DFT results

Calculations on RuNi<sub>4</sub>Al<sub>5</sub> in P4/mmm with r2SCAN meta-GGA yield a formation energy of -0.69 eV per atom.
With DFT (PBEsol), we obtain for Fe<sub>6</sub>GaGe in Fm-3m a formation energy of -0.14 eV per atom.
With PET-OMat-S (machine-learned potential), we obtain for ordered ZnSn<sub>0.5</sub>Ge<sub>0.5</sub>As<sub>0.5</sub>Sb<sub>1.5</sub> in P1 a formation energy of -0.05 eV per atom.
With MACE-MPA-0+D3(BJ) (machine-learned potential), we obtain for ZrS<sub>2</sub>I<sub>2</sub> in C2/m a formation energy of -1.20 eV per atom.
With BEEF-vdW, we obtain for LaY<sub>5</sub>As<sub>3</sub>P<sub>3</sub> in Cm (remark: doubtful: it includes the strain energy of another functional's geometry) a formation energy of -1.58 eV per atom.
Calculations on Y<sub>3</sub>IrNi<sub>2</sub>Al<sub>3</sub> in P-62m with HSE06 hybrid DFT (remark: doubtful: it includes the strain energy of another functional's geometry) yield a formation energy of -0.75 eV per atom.
Calculations on ScTe<sub>2</sub> in Immm with r2SCAN meta-GGA yield a formation energy of -1.13 eV per atom.
With PET-OMat-S (machine-learned potential), we obtain for LaScAl<sub>2</sub> in P4/mmm a formation energy of -0.40 eV per atom.